Task: estimate the DFT-PBEsol result for BeZn₄Se₂Te₃ (space group R3m).
Answer: ΔH_f -0.47 eV atom⁻¹

Q: What does BEEF-vdW give for TiPt₂Se₅Te (space group Cm) (remark: doubtful: it includes the strain energy of another functional's geometry)?
A: The ΔH_f is -0.50 eV atom⁻¹.

Task: estimate the RPA@PBEsol result for Zr₂InGe (space group P4/mmm) (remark: doubtful: it includes the strain energy of another functional's geometry).
Answer: ΔH_f -0.50 eV atom⁻¹

Task: estimate the r2SCAN+D3(BJ) result for C7H6N4Se (space group P-1).
Answer: ΔH_f 0.11 eV atom⁻¹

Task: estimate the DFT-HSE06 result for MnNi6 (space group C2/m) (remark: doubtful: it includes the strain energy of another functional's geometry).
Answer: ΔH_f -0.06 eV atom⁻¹

Q: What does r2SCAN+SOC give for Au₈Zn₂In (space group C2/m) (remark: doubtful: it includes the strain energy of another functional's geometry)?
A: The ΔH_f is -0.15 eV atom⁻¹.

Q: What does DFT-r2SCAN give for ZnMn₂TiO₆ (space group R3)?
A: The ΔH_f is -2.35 eV atom⁻¹.

Task: estimate the AM05 result for YNi₃Si₂ (space group P6/mmm).
Answer: ΔH_f -0.80 eV atom⁻¹